Relaxed structures from a DFT study of Ga on As's site near the interface of Al2O3 on In0.5Ga0.5As(110)

They can include metastable forms and reference structures, such as a clean host or a free molecule. Learned potentials proposed many of the starting structures, and made any amorphous part.

A periodic cell (Al120As107Ga61H8In48O180, charge -1, net moment 1 μB), relaxed in HSE06:
524
Lattice="11.849 12.4576 0 -11.849 12.4576 0 0.4713 -0.3127 30.4117" pbc="T T T"
As 1.624 4.117 0.173
As 1.613 8.219 0.199
As -4.496 8.259 0.176
As 7.354 8.258 0.178
As 1.629 16.574 0.159
As 1.614 20.68 0.198
As -10.233 12.425 0.324
As 1.616 12.421 0.32
As -4.039 16.6 0.44
As 7.809 16.601 0.437
Ga 3.078 6.173 0.5
Ga 3.079 18.634 0.494
Ga -2.779 14.367 0.648
Ga 9.071 14.369 0.648
Ga -2.954 6.455 0.663
Ga -2.914 10.028 0.719
Ga 8.937 10.029 0.718
Ga -2.954 18.913 0.664
Ga 2.718 10.281 0.846
As -4.108 12.28 0.832
As 7.743 12.281 0.825
Ga -9.133 10.286 0.85
Ga -9.117 14.54 0.898
Ga 2.734 14.537 0.887
H -3.291 12.293 2.11
H 8.56 12.294 2.104
In 0.212 4.116 2.389
In 0.261 8.204 2.448
In 0.209 16.572 2.369
In 0.262 20.665 2.447
In -5.796 8.196 2.466
In 6.053 8.193 2.468
In -11.696 12.345 2.508
In 0.152 12.341 2.504
In -5.745 16.605 2.503
In 6.103 16.604 2.499
As -1.372 2.017 2.638
As 4.429 6.148 2.586
As -1.421 6.186 2.564
As -7.451 10.239 2.63
As -1.415 10.226 2.643
As 4.399 10.237 2.627
As -1.371 14.473 2.638
As -7.399 14.556 2.636
As 4.451 14.552 2.626
As -1.419 18.644 2.564
As 4.43 18.608 2.58
As -1.413 22.685 2.642
In -6.016 12.379 2.703
In 5.836 12.375 2.696
As 1.67 4.088 4.608
Ga -2.831 6.153 4.638
As -4.241 8.209 4.591
As 1.72 8.182 4.624
As 7.608 8.209 4.595
As -10.142 12.372 4.634
As 1.707 12.362 4.63
As -4.207 16.53 4.624
As 1.676 16.543 4.581
As 7.641 16.53 4.618
Ga -2.833 18.611 4.638
As 1.722 20.648 4.623
Ga 3.113 6.115 4.668
Ga -8.798 10.281 4.717
Ga -2.875 10.28 4.662
Ga 3.051 10.266 4.714
Ga 8.976 10.279 4.66
As -4.271 12.369 4.68
As 7.582 12.368 4.671
Ga -2.865 14.441 4.658
Ga 8.988 14.443 4.659
Ga -8.799 14.483 4.712
Ga 3.047 14.474 4.696
Ga 3.11 18.579 4.659
As -1.499 1.975 6.727
In 0.107 4.053 6.729
As -1.5 6.124 6.718
As 4.433 6.11 6.742
In -5.829 8.204 6.69
In 0.094 8.195 6.677
In 6.029 8.184 6.703
As -1.495 10.282 6.706
In 0.102 12.356 6.704
As -1.499 14.426 6.725
In -5.809 16.506 6.719
In 0.09 16.508 6.672
In 6.036 16.506 6.708
As -1.497 18.585 6.717
As 4.438 18.576 6.728
In 0.091 20.662 6.671
As -1.49 22.752 6.703
In 0.108 24.827 6.713
As -7.414 10.287 6.756
As 4.435 10.267 6.752
In -5.834 12.377 6.792
In 6.01 12.355 6.773
As 4.42 14.44 6.755
As -7.437 14.451 6.777
Ga -2.885 6.127 8.786
Ga 3.036 6.09 8.798
As -4.241 8.204 8.767
As 1.67 8.181 8.762
As 7.643 8.199 8.767
Ga -8.808 10.273 8.814
Ga -2.863 10.274 8.775
Ga 3.041 10.251 8.808
Ga 8.994 10.278 8.771
As -4.227 12.347 8.846
As 1.674 12.337 8.797
As 7.601 12.338 8.832
As -10.174 12.353 8.808
Ga -2.862 14.419 8.815
Ga 3.026 14.425 8.82
Ga 8.972 14.403 8.803
As -4.233 16.487 8.811
As 1.654 16.496 8.781
As 7.617 16.488 8.79
Ga -2.866 18.564 8.799
Ga 3.033 18.569 8.77
As 1.671 20.652 8.756
As 1.619 4.042 8.875
Ga -8.824 14.449 8.858
As 4.461 6.131 10.802
In -5.837 8.178 10.849
In 6.04 8.183 10.839
As -1.524 10.259 10.844
As 4.438 10.252 10.849
As 4.434 18.554 10.799
In 0.078 20.649 10.838
As -1.519 22.731 10.843
As -1.554 1.933 10.884
As -1.547 6.116 10.856
In 0.086 8.178 10.853
As -7.412 10.256 10.857
In 0.089 12.33 10.89
In 5.987 12.347 10.905
In 11.948 12.348 10.91
In -5.851 12.359 10.914
As -7.462 14.391 10.924
As -1.521 14.402 10.907
As 4.392 14.412 10.892
In -5.874 16.461 10.871
In 0.08 16.472 10.891
In 6.004 16.465 10.858
As -1.51 18.555 10.881
In 0.018 4.024 11.061
Ga 3.07 6.09 12.85
Ga 8.868 10.276 12.849
Ga 3.079 18.542 12.849
Ga 1.843 4.022 12.908
Ga -2.951 6.079 12.901
As 1.747 8.204 12.871
Ga -8.732 10.21 12.95
Ga -2.983 10.29 12.852
Ga 3.117 10.259 12.941
As 1.724 16.476 12.944
Ga -2.946 18.509 12.919
As 1.715 20.609 12.877
As -4.296 8.164 12.959
As 7.572 8.151 12.959
As -10.099 12.255 12.958
As -4.341 12.348 13.049
As 1.724 12.311 12.953
As 7.49 12.331 13.037
Ga -2.924 14.386 12.979
Ga 3.071 14.392 13.006
Ga 8.913 14.357 12.951
As -4.32 16.453 12.987
As 7.544 16.455 12.972
Ga -8.806 14.385 13.083
In -0.022 8.158 14.78
As -1.592 10.213 14.835
In -0.048 20.617 14.801
As -1.602 22.677 14.839
As -1.432 1.918 14.943
As -1.539 6.044 14.925
In 11.871 12.243 14.904
In 0.009 12.252 14.923
As -1.526 18.484 14.942
In 0.101 3.999 14.954
As 4.369 6.121 14.967
As -7.357 10.257 15.046
As 4.492 10.254 15.037
As -1.4 14.411 14.958
In 0.156 16.478 15.03
As 4.34 18.542 14.964
In -5.867 8.125 15.07
In 6.01 8.129 15.082
As 4.428 14.38 15.137
In -5.914 16.474 15.107
In 5.961 16.472 15.083
As -7.379 14.334 15.178
In -5.647 12.345 15.394
In 6.163 12.349 15.357
Ga 2.556 6.318 16.641
Ga 2.543 18.781 16.657
Ga -9.095 9.933 16.761
Ga 2.758 9.917 16.753
Ga -2.879 10.236 16.929
Ga 8.957 10.234 16.932
As 7.867 16.283 16.942
Ga -2.876 6.016 16.998
As -10.191 12.208 16.973
As 1.674 12.207 16.965
Ga -9.025 14.389 17.013
Ga 2.809 14.395 17.014
As -3.982 16.282 16.957
Ga -2.865 18.463 17.017
As 1.069 8.18 17.063
As 1.067 20.646 17.071
As -4.276 8.064 17.187
As 7.593 8.062 17.198
Ga 9.499 14.246 17.233
Ga -2.337 14.267 17.239
As 1.442 4.131 17.267
As 1.459 16.596 17.317
As 7.809 12.395 17.438
As -3.998 12.394 17.461
H -8.37 9.477 18.217
H 3.489 9.478 18.21
H 7.101 16.34 18.245
O 3.528 6.651 18.259
O -1.475 9.975 18.303
H -4.725 16.328 18.275
O 3.545 19.112 18.251
O -1.481 22.437 18.301
O -1.15 2.771 18.432
O -1.133 15.247 18.446
O -1.911 5.524 18.822
O -1.904 17.99 18.841
O -8.445 13.919 18.914
O 3.407 13.925 18.904
Al -0.582 4.373 19.009
Al -0.567 16.849 19.046
O -1.355 12.91 19.062
O 10.474 12.903 19.065
O -6.874 16.569 19.12
O 4.979 16.569 19.118
Al -0.822 11.331 19.215
Al 11.028 11.33 19.214
Al -9.73 12.601 19.312
Al 2.119 12.603 19.31
Al 3.81 5.368 19.397
Al 3.859 7.998 19.368
Al 3.817 17.828 19.395
Al 3.862 20.458 19.367
Al -4.78 8.477 19.633
Al 7.069 8.479 19.638
O -6.584 9.097 19.594
O 5.263 9.096 19.596
Al -2.083 9.12 19.747
O -3.764 9.897 19.703
O 8.083 9.902 19.7
Al -2.085 21.58 19.747
O 0.826 11.186 19.776
O 0.823 23.64 19.783
Al -0.699 1.802 19.941
O -3.058 7.679 19.869
Al -0.692 14.265 19.946
O -3.06 20.142 19.887
Al -7.835 15.194 19.975
Al 4.016 15.195 19.972
O -5.548 11.611 20.092
O 6.302 11.61 20.094
O 2.796 4.144 20.216
Al -2.841 6.043 20.238
O -8.594 11.273 20.22
O 3.257 11.279 20.22
O 2.801 16.608 20.218
O 1.106 1.376 20.26
O 2.303 8.388 20.317
O 1.114 13.838 20.263
Al -2.846 18.505 20.25
O 2.3 20.837 20.314
O 0.734 5.75 20.437
O 4.558 6.638 20.408
Al -6.934 10.638 20.39
Al 4.915 10.637 20.391
O -5.912 14.806 20.43
O 5.939 14.805 20.424
Al -5.617 16.527 20.374
Al 6.236 16.525 20.374
O 0.721 18.195 20.427
O 4.561 19.097 20.406
O -4.496 5.417 20.513
Al 1.939 10.114 20.544
O -4.5 17.878 20.518
Al 1.938 22.565 20.544
O -0.904 3.612 20.692
O -0.55 8.555 20.698
O -0.902 16.069 20.713
O -0.549 21.012 20.694
O -1.749 10.754 20.778
O 10.099 10.75 20.78
Al -3.724 11.238 20.762
Al 8.127 11.236 20.769
Al -5.516 13.182 20.773
Al 6.336 13.181 20.772
Al 0.823 7.429 20.897
Al 0.817 19.878 20.89
O -3.786 13.026 21.121
O 8.065 13.025 21.12
O -5.102 7.981 21.412
O 6.741 7.984 21.415
Al 1.674 4.661 21.477
Al 1.674 17.115 21.478
Al -5.944 6.397 21.554
Al 5.9 6.398 21.556
O -1.164 13.68 21.695
O 10.685 13.682 21.693
O -8.301 14.639 21.661
O 3.551 14.638 21.657
Al 1.856 1.823 21.78
Al 1.86 14.279 21.785
O -1.998 5.952 21.853
O -6.444 17.043 21.867
O 5.409 17.041 21.866
O -2.002 18.408 21.863
Al -0.636 9.97 21.981
Al -0.632 22.425 21.98
O -6.842 10.216 22.148
O -6.602 12.901 22.08
O 5.252 12.904 22.082
Al -1.597 4.225 22.211
O 1.226 9.984 22.16
O 5.005 10.221 22.151
Al -2.815 13.902 22.239
Al 9.034 13.903 22.238
Al -1.605 16.681 22.225
O 1.228 22.436 22.161
O -4.073 10.527 22.403
O 7.775 10.526 22.407
O 1.145 3.24 22.502
O 1.151 15.696 22.508
Al -5.357 9.281 22.565
Al 6.488 9.282 22.569
O -3.078 15.633 22.612
O 8.775 15.636 22.605
O 2.626 5.473 22.72
O 0.592 7.126 22.723
O 2.628 17.932 22.715
O 0.59 19.573 22.715
Al -1.198 7.183 22.985
O -10.419 12.997 22.954
O 1.43 12.995 22.956
Al -7.026 14.464 22.979
Al 4.824 14.468 22.977
Al -1.198 19.638 22.989
O 5.174 6.65 23.138
Al -0.364 12.906 23.057
Al 11.486 12.906 23.055
O 5.176 19.107 23.134
O -1.406 8.91 23.195
O -1.402 21.366 23.195
Al 4.324 5.074 23.316
O -0.782 11.268 23.302
O 11.069 11.268 23.301
Al -7.071 11.646 23.26
Al 4.779 11.651 23.264
Al 4.325 17.532 23.314
O -0.696 4.414 23.706
Al 1.977 9.699 23.728
O -2.888 12.93 23.718
O 8.961 12.931 23.716
O -0.695 16.867 23.713
Al 1.98 22.155 23.729
Al 1.974 6.658 23.912
O 2.903 8.222 23.853
O -5.385 14.469 23.875
O 6.469 14.477 23.87
Al 1.974 19.114 23.909
O 2.902 20.676 23.85
Al -3.874 11.425 23.953
Al 7.976 11.426 23.956
O -7.556 15.914 24.025
O 4.292 15.914 24.023
O -8.639 10.945 24.14
O 3.202 10.953 24.14
Al -4.227 15.795 24.106
Al 7.63 15.803 24.099
O -5.685 8.752 24.192
O 6.161 8.754 24.196
O -5.571 11.737 24.202
O 6.279 11.744 24.207
O -7.746 13.235 24.156
O 4.104 13.239 24.153
Al 0.485 3.027 24.282
Al 0.487 15.481 24.288
O -0.647 1.59 24.362
Al 4.54 7.681 24.402
O -0.648 14.046 24.365
Al 4.541 20.139 24.397
Al 2.364 13.042 24.481
Al -9.488 13.051 24.479
O -1.71 6.732 24.607
Al -1.116 10.07 24.601
O 6.945 17.243 24.649
O -1.708 19.188 24.611
Al -1.114 22.528 24.601
O -4.907 17.239 24.653
O 2.078 2.271 24.944
O 3.618 6.057 24.903
O 0.711 9.721 24.922
O 2.079 14.722 24.946
O 3.619 18.512 24.899
O 0.713 22.179 24.922
O -2.966 10.318 24.959
O 8.885 10.319 24.96
Al -0.597 5.365 25.246
Al 6.053 13.209 25.246
Al -2.317 13.776 25.225
Al 9.534 13.779 25.223
Al -5.81 13.193 25.255
O -3.009 15.41 25.349
O 8.843 15.413 25.345
Al -0.595 17.82 25.251
O 0.923 6.424 25.389
O 0.924 18.881 25.388
Al -8.14 15.28 25.556
Al 3.708 15.276 25.554
O 0.257 3.869 25.843
O 0.262 16.325 25.848
Al -5.281 8.522 25.907
Al 6.567 8.52 25.911
Al -8.523 11.064 25.982
Al 3.321 11.057 25.984
O -9.786 12.299 26.04
O 2.063 12.296 26.044
O -4.113 12.976 25.956
O 7.743 12.981 25.954
O -4.307 7.029 26.073
Al -2.557 7.051 26.141
O -7.014 8.193 26.12
O 4.835 8.189 26.126
O -4.307 19.484 26.075
Al -2.557 19.506 26.143
O -6.915 11.473 26.31
O 4.928 11.455 26.313
O -6.824 14.289 26.327
O 5.029 14.287 26.323
Al -4.985 17.787 26.286
Al 6.865 17.789 26.283
O -1.065 10.335 26.378
O -1.062 22.792 26.378
Al 3.796 5.64 26.633
Al 3.796 18.097 26.629
O 3.006 4.015 26.723
O -1.631 5.671 26.746
O 3.008 16.47 26.722
O -1.63 18.126 26.749
O 2.528 9.735 26.832
Al 0.663 9.968 26.775
Al -2.853 10.12 26.781
Al 8.998 10.118 26.782
O 2.532 22.198 26.828
Al 0.666 22.427 26.773
O -4.697 9.836 26.92
O 7.154 9.834 26.924
O -1.743 13.905 26.874
O 10.11 13.909 26.872
O 5.385 5.458 27.07
Al 1.195 6.84 27.137
O 5.386 17.918 27.067
Al 1.197 19.298 27.135
Al 1.335 3.693 27.235
Al -2.852 15.529 27.154
Al 8.999 15.529 27.151
Al 1.339 16.149 27.242
O -2.386 8.388 27.27
O -2.383 20.844 27.271
O 2.912 6.989 27.427
O 2.914 19.447 27.423
Al 3.752 8.59 27.51
O -4.109 16.78 27.481
O 7.74 16.779 27.477
Al 3.752 21.049 27.505
O 0.312 8.295 27.581
O 0.316 20.754 27.58
Al -6.082 10.749 27.683
Al 5.766 10.744 27.685
Al -3.92 12.822 27.717
Al 7.931 12.821 27.716
O 0.956 2.004 27.814
Al -10.08 12.806 27.817
Al 1.769 12.804 27.82
O 0.955 14.459 27.816
O 0.76 5.29 27.941
O 0.761 17.749 27.941
O -2.765 11.493 27.967
O 0.508 11.484 27.956
O 9.086 11.494 27.965
O 0.51 23.943 27.954
Al -6.881 13.684 28.071
Al 4.97 13.682 28.067
Al -0.751 1.883 28.243
Al -0.752 14.338 28.243
O -1.435 3.532 28.31
Al -0.976 5.231 28.335
O -5.555 12.353 28.284
O 6.295 12.351 28.28
O -8.447 13.027 28.25
O 3.402 13.031 28.25
O -3.788 14.465 28.272
O 8.062 14.465 28.269
O -1.434 15.988 28.311
Al -0.974 17.688 28.337
O -7.089 9.59 28.475
O 4.76 9.586 28.483
Al -1.178 8.268 28.611
Al -1.174 20.725 28.611
Al -1.119 11.5 28.776
Al 10.732 11.501 28.775
Al -4.885 15.788 28.85
Al 6.965 15.788 28.846
O -6.404 15.041 29.006
O 5.446 15.04 29.001
O -1.334 6.62 29.337
O -1.331 19.078 29.338
O -1.271 9.828 29.476
O -1.148 13.185 29.494
O 10.702 13.186 29.493
O -1.268 22.287 29.474
H 4.616 18.328 29.747
H 4.614 5.865 29.752
